Simulation summary

With DFT (PBEsol), we obtain for FePt5V2 [Cmmm] (remark: doubtful) an electronic density of states near the Fermi level (within about 0.4 eV) of 0.865 states/eV per atom, a near-E_F spin polarization of -39.21 %, a largest local spin magnetic moment μ_spin of 2.673 Bohr magnetons and a ΔH_mix relative to VPt3 (I4/mmm) and VFe3 (I4/mmm) of -55.24 meV/atom.
Calculations on Cu substituting for Pt in CrPt2Au [P4/mmm] (1 in 16) with BEEF-vdW yield an electronic density of states near the Fermi level (within about 0.4 eV) of 0.796 states/eV per atom, a near-E_F spin polarization of 72.59 %, a net magnetic moment of the simulation cell (spin only) of 26.42 Bohr magnetons and a largest local spin magnetic moment μ_spin of 3.158 Bohr magnetons.
With DFT (PBEsol), we obtain for TaNb5Co7 [R3m] an electronic density of states near the Fermi level (within about 0.4 eV) of 1.272 states/eV per atom, an isotropic shear modulus μ (Hill approximation) of 110.9 GPa, a Young's modulus (Voigt–Reuss–Hill average) of 288.5 GPa, a C11 of 407.7 GPa, a C12 of 163.1 GPa and a C13 of 149.5 GPa.
With r2SCAN+rVV10, we obtain for Li substituting for Cu (6-fold site) in Cu4GaP10 [R3m] (1 in 8) an electronic density of states near the Fermi level (within about 0.4 eV) of 0.346 states/eV per atom.
Calculations on Br substituting for Se (site 1 of 2) in LaIr4Se8 [R-3m] (1 in 16) with DFT (PBEsol) yield an electronic density of states near the Fermi level (within about 0.4 eV) of 0.306 states/eV per atom.
Calculations on CoNi3B4 [Pm] with DFT (PBEsol) yield an electronic density of states near the Fermi level (within about 0.4 eV) of 0.475 states/eV per atom, an isotropic shear modulus μ (Hill approximation) of 125.5 GPa, a Young's modulus (Voigt–Reuss–Hill average) of 329.5 GPa, a maximum zone-centre vibrational frequency of the computational cell of 795.8 cm-1, a ΔH_mix relative to CoB (Pnma) and NiB (Pnma) of 5.313 meV/atom and a ν_VRH of 0.313.
With r2SCAN meta-GGA, we obtain for a neutral Au-on-La antisite (next to 2 Au and 4 Pt) in La4Pt3Au [Pm-3m] (32-atom cell) (remark: doubtful) an electronic density of states near the Fermi level (within about 0.4 eV) of 0.567 states/eV per atom.
Calculations on the point defect P_Ga in hexagonal GaTe (25% P substitution) with rVV10 yield an electronic density of states near the Fermi level (within about 0.4 eV) of 0.253 states/eV per atom.
Calculations on the neutral point defect V_La in La2P2PdPt [P-6m2] (supercell size: 24 atoms) with r2SCAN meta-GGA yield an electronic density of states near the Fermi level (within about 0.4 eV) of 0.315 states/eV per atom.
With WC, we obtain for MoP2Ti2 [P4/mbm] an electronic density of states near the Fermi level (within about 0.4 eV) of 0.620 states/eV per atom.
Calculations on Bi substituting for Si (site 3 of 3) in Mg9Si5 [P63/m] (1 in 10) with HSE06 hybrid DFT yield an electronic density of states near the Fermi level (within about 0.4 eV) of 0.198 states/eV per atom.
Calculations on the neutral point defect C_i in Au10BiZn2 [P-1] (supercell size: 26 atoms) with HSE06 hybrid DFT yield an electronic density of states near the Fermi level (within about 0.4 eV) of 0.258 states/eV per atom.
With HSE06+D3(BJ), we obtain for the point defect P_S (site 1 of 4) in MoNb2S8V [Imm2] (site fraction 1/16) (remark: doubtful: the cells may differ in a second way, such as a distortion that only some of them made, so their differences needn't come from the stated change) an electronic density of states near the Fermi level (within about 0.4 eV) of 0.370 states/eV per atom.
Calculations on the point defect As_W in D019 Ir3W (site fraction 1/6) with MS2 yield an electronic density of states near the Fermi level (within about 0.4 eV) of 0.554 states/eV per atom.
Calculations on a neutral Ba vacancy in BaSrPt [P3m1] (27-atom cell) with r2SCAN meta-GGA yield an electronic density of states near the Fermi level (within about 0.4 eV) of 0.492 states/eV per atom.
With HISS, we obtain for Cd substituting for In in Ti4InN [P21/m] (1 in 4) an electronic density of states near the Fermi level (within about 0.4 eV) of 0.485 states/eV per atom.
Calculations on the neutral point defect Mg_Sn in InMg7Sn2 [I4/mmm] (supercell size: 30 atoms) with MS0 yield an electronic density of states near the Fermi level (within about 0.4 eV) of 0.308 states/eV per atom.
Calculations on the neutral point defect V_Sb (4-fold site) in Ir4Sb3SnSr2 [P-4m2] (supercell size: 30 atoms) with DFT (PBEsol) yield an electronic density of states near the Fermi level (within about 0.4 eV) of 0.616 states/eV per atom.
With HSE06 hybrid DFT, we obtain for the neutral point defect Pd_Sc (14-fold site) in Au2GaPdSc4 [R-3m] (supercell size: 32 atoms) an electronic density of states near the Fermi level (within about 0.4 eV) of 0.465 states/eV per atom.
With DFT (PBEsol), we obtain for a neutral Pd vacancy in Sc4Pd2AuAg [R-3m] (32-atom cell) an electronic density of states near the Fermi level (within about 0.4 eV) of 0.881 states/eV per atom.
With HSE06 hybrid DFT, we obtain for the neutral point defect Ag_i in Ag3Sr5 [Fmmm] (supercell size: 32 atoms) an electronic density of states near the Fermi level (within about 0.4 eV) of 0.581 states/eV per atom.
With DFT (PBEsol), we obtain for Ir6CoGa5 [Immm] an electronic density of states near the Fermi level (within about 0.4 eV) of 0.521 states/eV per atom, a near-E_F spin polarization of -39.18 %, an isotropic shear modulus μ (Hill approximation) of 86.98 GPa, a Young's modulus (Voigt–Reuss–Hill average) of 234.0 GPa, a largest local spin magnetic moment μ_spin of 1.677 Bohr magnetons and a ν_VRH of 0.345.
Calculations on AuGa2Re [Pmma] with DFT (PBEsol) yield an electronic density of states near the Fermi level (within about 0.4 eV) of 0.456 states/eV per atom.
Calculations on the point defect Ni_Ag in L1₂-ordered AgPt3 (site fraction 1/8) with MGGAC yield an electronic density of states near the Fermi level (within about 0.4 eV) of 0.888 states/eV per atom.